Computed values

Formula	Symmetry	Functional	Volume [Å³ per atom]
SrMg2Au2Sn2	No. 166	PET-MAD-S 1.6 (machine-learned potential)	24
Mg2Co2Ga3	No. 12	r2SCAN meta-GGA	15
LiMoPO	No. 51	DFT (PBEsol)	14
In4B3N6P	R3m	DFT (PBEsol)	12